Simulation summary

Crystal & Symmetry & System & Functional & Result \\
\hline
Cu2PbSe4Si & No. 152 & - & r2SCANh & electronic permittivity 8.40; lowest optical vibration at Γ -15 cm⁻¹; highest vibration at Γ, with the longitudinal shift 432 cm⁻¹ \\
CsGeLuO4 & No. 33 & - & r2SCANh & electronic permittivity 2.64; lowest optical vibration at Γ -59 cm⁻¹; highest vibration at Γ, with the longitudinal shift 934 cm⁻¹ \\
O8P2Zn3 & No. 166 & - & DFT (PBEsol) & magnetic moment 0.00 μB per atom \\
Ti3Co3BeB2 & P-62m & (30-31) surface, no spin & DFT (PBEsol) & surface energy 3.28 J/m² \\
Br7I3Li2O8W4 & No. 2 & - & r2SCAN+rVV10 & bulk modulus 37 GPa \\
Ti3Sn & Cmcm & (110) surface & DFT (r2SCAN) & surface energy 1.51 J/m² \\
In7As5S3 & Cm & temperature: 300, grain: 50 & Boltzmann equation in PET-MAD, on a structure that the potential relaxed and DFT didn't & share of the lattice thermal conductivity that is tunnelling between modes at 300 K by the Boltzmann equation in a learned potential 1.43 %; share of the heat-carrying phonons' scattering that is by four-phonon collisions at 300 K by the Boltzmann equation in a learned potential 14.0 %; free path beyond which half of the heat is carried at 300 K by the Boltzmann equation in a learned potential 177.0 nm; lattice thermal conductivity along a at 300 K by the Boltzmann equation in a learned potential 7.28 W/(m K); lattice thermal conductivity along b at 300 K by the Boltzmann equation in a learned potential 7.41 W/(m K); lattice thermal conductivity along c at 300 K by the Boltzmann equation in a learned potential 5.80 W/(m K) \\
Al4As2MnP2Se & No. 44 & wavelength: 248 & hybrid DFT (HSE06) & refractive index at 248 nm on HSE06's bands 3.72; birefringence at 248 nm on HSE06's bands 0.207 \\
copper beryllium oxide (Cu2BeO2) & No. 139 & - & r2SCAN+U & shear modulus 26 GPa; Young's modulus 71 GPa \\
AlCdNaS4Sr (010) surface & No. 7 & - & DFT (r2SCAN) & surface energy 0.27 J/m² \\
hafnium telluride (HfTe5) & No. 59 & - & vdW-DF3-opt2 & magnetic moment 0.00 μB per atom \\
zinc antimonide (ZnSb2) & No. 14 & temperature: 900, bands: hse06, carriers: electrons, doping: 19 & perturbation theory (r2SCAN) & electronic permittivity, as AMSET was given it 14.0 \\
AlInMgO8Zn4 & No. 6 & temperature: 300, carriers: electrons, doping: 19 & DFT (r2SCAN) & ratio of the best axis's peak power factor with electrons at 300 K by AMSET to the worst axis's at that doping 3.3; peak figure of merit with electrons at 300 K for an assumed lattice 0.07; electrons' deformation potential 4.5 eV; electronic permittivity, as AMSET was given it 3.8; static permittivity, as AMSET was given it 9.4; polar phonon's effective energy 61 meV \\
zirconium tin oxide (ZrSn2O6) & No. 31 & temperature: 300 & Boltzmann equation in the hybrid HSE06 & mean lattice thermal conductivity in HSE06 at 300 K 25.8 W/(m K); lattice thermal conductivity in its worst direction at 300 K by the Boltzmann equation in HSE06 20.10 W/(m K); ratio of the best direction's lattice thermal conductivity to the worst's at 300 K by the Boltzmann equation in HSE06 1.74; mean width of the phonons, as a share of their frequency, at 300 K by the Boltzmann equation in HSE06 1.10 %; share of the lattice thermal conductivity that is tunnelling between modes at 300 K by the Boltzmann equation in HSE06 4.00 % \\
lutetium scandium oxide (LuScO3) & No. 185 & - & PBE0 & formation energy -3.68 eV per atom \\
indium rhodium sulfide (InRh3S6) & No. 141 & - & r2SCAN+rVV10 & shear modulus 34 GPa; Young's modulus 91 GPa \\